Calculations on ZrNiCuSi2 (space group I-4m2) with rev-vdW-DF2 yield a N(E) within ~0.4 eV of E_F of 0.303 states/eV per atom.

With r²SCAN, we obtain for Ni4PdMn (space group F-43m, no. 216) a N(E) within ~0.4 eV of E_F of 1.093 states/eV per atom, a spin polarisation of the electronic states near the Fermi level of -66.06 % and a largest atomic spin magnetic moment of 4.070 Bohr magnetons.

With WC, we obtain for ordered Sr0.5Ca0.5PdAg (space group Imm2, no. 44) a N(E) within ~0.4 eV of E_F of 0.330 states/eV per atom and a ΔE_mix vs. Imma CaPdAg and Imma SrPdAg of 3.611 meV/atom.

Calculations on the point defect Fe_Ru in RuBaO3 (space group P63mc, no. 186) (dopant: Fe, 25%) with LAK (remark: doubtful: the cells may be in different spin or electronic states, so their differences needn't come from the stated change) yield a N(E) within ~0.4 eV of E_F of 0.277 states/eV per atom.

With SOGGA, we obtain for the point defect Co_Ir in Cu4IrHf (space group F-43m, no. 216) (1 out of 4) a N(E) within ~0.4 eV of E_F of 0.664 states/eV per atom, a spin polarisation of the electronic states near the Fermi level of -12.87 %, a total spin magnetic moment of the cell of 0.971 Bohr magnetons and a largest atomic spin magnetic moment of 0.989 Bohr magnetons.

With GGA-PBEsol, we obtain for the point defect H_i (q = 0) in SnIn2MnO6 (space group R3, no. 146) (calculated in a cell of 40 atoms) a N(E) within ~0.4 eV of E_F of 0.044 states/eV per atom, a spin polarisation of the electronic states near the Fermi level of -10.40 %, a total spin magnetic moment of the cell of 19.92 Bohr magnetons and a largest atomic spin magnetic moment of 4.179 Bohr magnetons.

Calculations on ordered Hf0.75Zr1.25Au2In (space group Amm2, no. 38) with optB86b-vdW yield a N(E) within ~0.4 eV of E_F of 0.588 states/eV per atom.

Calculations on the point defect Si_V (12-fold site) in V5Se4 (space group I4/m, no. 87) (dopant: Si, 6.67%) with r²SCAN yield a N(E) within ~0.4 eV of E_F of 0.550 states/eV per atom.

With rMS-RPBEl, we obtain for the point defect Cd_Ta in L12 Ir3Ta (space group Pm-3m, no. 221) (1 out of 8) a N(E) within ~0.4 eV of E_F of 0.524 states/eV per atom.

With GGA-PBEsol, we obtain for Ge substituting for As (site 3 of 4) in CoPdAs6 (space group C2/m) (1 in 24) a N(E) within ~0.4 eV of E_F of 0.345 states/eV per atom.

With LDA, we obtain for the point defect Ge_Pd (q = 0) in RhPdSrGe2 (space group I-4m2, no. 119) (calculated in a cell of 25 atoms) a N(E) within ~0.4 eV of E_F of 0.541 states/eV per atom.

Calculations on the point defect V_Cu (q = 0) (6-fold site) in Cu5La (space group F-43m, no. 216) (calculated in a cell of 24 atoms) with r²SCAN yield a N(E) within ~0.4 eV of E_F of 0.459 states/eV per atom.

Calculations on the point defect V_Au (q = 0) in BiSnInAu3 (space group R3, no. 146) (calculated in a cell of 24 atoms) with HSE yield a N(E) within ~0.4 eV of E_F of 0.361 states/eV per atom.

With OFR2, we obtain for ErPt2 (space group Fd-3m) (remark: not the ground state) a N(E) within ~0.4 eV of E_F of 1.808 states/eV per atom, a spin polarisation of the electronic states near the Fermi level of -67.43 % and a largest atomic spin magnetic moment of 2.603 Bohr magnetons.

With GGA-PBEsol, we obtain for a neutral Sn vacancy (site 1 of 3) in Sn3Si5Ge8 (space group R3m) (48-atom cell) (remark: doubtful: it relaxed to a cell whose proportions differ from the given one's by over 8%) a N(E) within ~0.4 eV of E_F of 0.172 states/eV per atom.

Calculations on Ru2Nb2CN (space group Imma, no. 74) with GAM yield a N(E) within ~0.4 eV of E_F of 0.692 states/eV per atom.

With r²SCAN, we obtain for the point defect Au_Co (next to 6 Co and 6 Ru) in Co2IrRu2 (space group R3m, no. 160) (dopant: Au, 7.14%) a N(E) within ~0.4 eV of E_F of 1.069 states/eV per atom, a spin polarisation of the electronic states near the Fermi level of -16.49 %, a total spin magnetic moment of the cell of 31.51 Bohr magnetons and a largest atomic spin magnetic moment of 2.021 Bohr magnetons.

With rVV10, we obtain for the point defect Se_i (q = 0) in CrTa3Se8 (space group P-6m2, no. 187) (calculated in a cell of 36 atoms) (remark: not the ground state) a N(E) within ~0.4 eV of E_F of 0.652 states/eV per atom, a spin polarisation of the electronic states near the Fermi level of 9.77 %, a total spin magnetic moment of the cell of 6.327 Bohr magnetons and a largest atomic spin magnetic moment of 2.259 Bohr magnetons.

With r²SCAN, we obtain for the point defect Rb_Ba in In4ZnBa (space group P21/m, no. 11) (1 out of 4) a N(E) within ~0.4 eV of E_F of 0.379 states/eV per atom.

Calculations on the point defect Co_Ir in IrCaSr2 (space group Pnma, no. 62) (1 out of 8) with r2SCAN+rVV10 yield a N(E) within ~0.4 eV of E_F of 0.587 states/eV per atom.

Calculations on IrY2Si2 (space group C2/m, no. 12) with r2SCAN-L (remark: doubtful: the average over energy may be far from the value at the Fermi level itself, and can even change the other way) yield a N(E) within ~0.4 eV of E_F of 0.589 states/eV per atom.

With optB86b-vdW, we obtain for ordered Ba0.5Ca0.5CuSi (space group P-3m1, no. 164) a N(E) within ~0.4 eV of E_F of 0.605 states/eV per atom.

Calculations on Cu2Pt7 (space group P-31m, no. 162) with MS2 yield a N(E) within ~0.4 eV of E_F of 1.097 states/eV per atom.

With HSE12s, we obtain for Al2CuRh2FeTi2 (space group P-4m2, no. 115) a N(E) within ~0.4 eV of E_F of 0.270 states/eV per atom.